Simulation summary

amorphous gallium-zinc oxide (2:1 Ga:Zn), O atom (neighbours Ga at 1.86 Å (which has 5 O), Zn at 1.90 Å (4 O), Zn at 1.92 Å (3 O); 5.41 Å from the defect) at an O vacancy holding one H (charge 0; as H on metal; the missing O was bonded to 2 Ga and 1 Zn; nearest metals Zn at 1.8 Å, Ga at 1.8 Å, Ga at 2.4 Å, Ga at 3.0 Å and Ga at 3.3 Å) by r2SCAN (remark: not checked against measurements; a learned potential made the glass; this form is never the stable one in HSE06) => contact hyperfine parameter for O-17 -65.4 MHz, ¹⁷O HFC tensor principal value of least magnitude -56.1 MHz, ¹⁷O hyperfine tensor eigenvalue of second-largest magnitude -56.5 MHz, largest-magnitude principal value of the ¹⁷O hyperfine tensor -83.5 MHz
a-InGaZnO4 at a low density of 4.75 g/cm³, O atom (neighbours Ga at 1.89 Å (which has 4 O), In at 2.10 Å (5 O), In at 2.11 Å (4 O); 3.02 Å from the defect) at an O vacancy (charge +1; the missing O was bonded to 1 In and 2 Ga; nearest metals In at 1.8 Å, Ga at 1.8 Å, Ga at 2.8 Å, Ga at 3.2 Å and Zn at 3.6 Å) by LAK on r2SCAN geometries (remark: not checked against measurements; a learned potential made the glass; this form is never the stable one in HSE06) => contact hyperfine parameter for O-17 -82.0 MHz, ¹⁷O HFC tensor principal value of least magnitude -71.0 MHz, ¹⁷O hyperfine tensor eigenvalue of second-largest magnitude -72.0 MHz, largest-magnitude principal value of the ¹⁷O hyperfine tensor -101 MHz
amorphous indium-zinc oxide (5:1 In:Zn), O atom (neighbours Zn at 1.94 Å (which has 4 O), Zn at 2.14 Å (5 O), In at 2.16 Å (6 O), In at 2.17 Å (4 O); 3.04 Å from the defect) at an O vacancy (charge +1; the missing O was bonded to 4 In; nearest metals In at 1.9 Å, In at 2.1 Å, In at 2.4 Å, In at 2.9 Å and In at 3.7 Å) by HSE06 on r2SCAN geometries (remark: not checked against measurements; a learned potential made the glass; it may ionize in a larger cell; this form is never the stable one in HSE06) => contact hyperfine parameter for O-17 -46.7 MHz, ¹⁷O HFC tensor principal value of least magnitude -36.2 MHz, ¹⁷O hyperfine tensor eigenvalue of second-largest magnitude -36.4 MHz, largest-magnitude principal value of the ¹⁷O hyperfine tensor -67.5 MHz
amorphous multicomponent oxide with In, Ga and Zn cations in a mole ratio of 4:1:1, O atom (neighbours Ga at 1.95 Å (which has 4 O), Zn at 1.99 Å (4 O), In at 2.22 Å (4 O), In at 2.27 Å (6 O); 2.79 Å from the defect) at an O vacancy (charge +1; the missing O was bonded to 4 In; nearest metals In at 1.8 Å, In at 2.1 Å, In at 2.2 Å, In at 2.6 Å and In at 3.6 Å) by LAK on r2SCAN geometries (remark: not checked against measurements; a learned potential made the glass; this form is never the stable one in HSE06) => contact hyperfine parameter for O-17 -62.4 MHz, ¹⁷O HFC tensor principal value of least magnitude -49.4 MHz, ¹⁷O hyperfine tensor eigenvalue of second-largest magnitude -49.6 MHz, largest-magnitude principal value of the ¹⁷O hyperfine tensor -88.2 MHz
amorphous indium-zinc oxide (1:1 In:Zn), O atom (neighbours Zn at 1.93 Å (which has 5 O), Zn at 1.94 Å (4 O), In at 2.17 Å (5 O), In at 2.30 Å (4 O); 3.43 Å from the defect) at an O vacancy (charge +1; the missing O was bonded to 2 In and 1 Zn; nearest metals In at 2.0 Å, Zn at 2.1 Å, In at 2.3 Å, In at 3.1 Å and Zn at 3.8 Å) by r2SCAN (remark: not checked against measurements; a learned potential made the glass; it may ionize in a larger cell; this form is never the stable one in HSE06) => contact hyperfine parameter for O-17 -51.4 MHz, ¹⁷O HFC tensor principal value of least magnitude -42.9 MHz, ¹⁷O hyperfine tensor eigenvalue of second-largest magnitude -43.0 MHz, largest-magnitude principal value of the ¹⁷O hyperfine tensor -68.2 MHz
amorphous multicomponent oxide with In, Ga and Zn cations in a mole ratio of 5:1:3, O atom (neighbours Zn at 1.95 Å (which has 4 O), Zn at 2.08 Å (5 O), In at 2.20 Å (5 O), In at 2.22 Å (6 O); 2.41 Å from the defect) at interstitial H (charge 0; as H on metal; nearest metals Zn at 1.8 Å, In at 2.0 Å, In at 2.7 Å, Zn at 2.9 Å and Zn at 3.6 Å) by LAK on r2SCAN geometries (remark: a learned potential made the glass; the structure isn't a minimum in HSE06; this form is never the stable one in HSE06) => contact hyperfine parameter for O-17 -49.0 MHz, ¹⁷O HFC tensor principal value of least magnitude -22.0 MHz, ¹⁷O hyperfine tensor eigenvalue of second-largest magnitude -22.0 MHz, largest-magnitude principal value of the ¹⁷O hyperfine tensor -103 MHz
amorphous In-Ga-Zn oxide (In:Ga:Zn = 1:1:4), O atom (neighbours Ga at 1.85 Å (which has 4 O), Zn at 1.93 Å (3 O), Zn at 2.23 Å (4 O), In at 2.37 Å (5 O); 3.3 Å from the defect) at an O vacancy (charge +1; the missing O was bonded to 4 Zn; nearest metals Zn at 1.9 Å, Zn at 1.9 Å, Zn at 2.7 Å, Zn at 2.7 Å and Zn at 3.4 Å) by r2SCAN (remark: not checked against measurements; a learned potential made the glass; it may ionize in a larger cell; this form is never the stable one in HSE06) => contact hyperfine parameter for O-17 -31.5 MHz, ¹⁷O HFC tensor principal value of least magnitude -23.4 MHz, ¹⁷O hyperfine tensor eigenvalue of second-largest magnitude -23.5 MHz, largest-magnitude principal value of the ¹⁷O hyperfine tensor -47.7 MHz
amorphous In-Ga-Zn oxide (In:Ga:Zn = 2:1:3), O atom (neighbours Ga at 1.86 Å (which has 4 O), Ga at 1.86 Å (4 O), In at 2.11 Å (4 O); 3.76 Å from the defect) at an O vacancy holding one H (charge 0; as H on metal; the missing O was bonded to 3 In and 1 Zn; nearest metals In at 2.0 Å, In at 2.1 Å, Zn at 2.4 Å, Zn at 3.2 Å and Zn at 3.2 Å) by LAK on r2SCAN geometries (remark: not checked against measurements; a learned potential made the glass; it may ionize in a larger cell; this form is never the stable one in HSE06) => contact hyperfine parameter for O-17 -79.0 MHz, ¹⁷O HFC tensor principal value of least magnitude -69.0 MHz, ¹⁷O hyperfine tensor eigenvalue of second-largest magnitude -69.0 MHz, largest-magnitude principal value of the ¹⁷O hyperfine tensor -97.0 MHz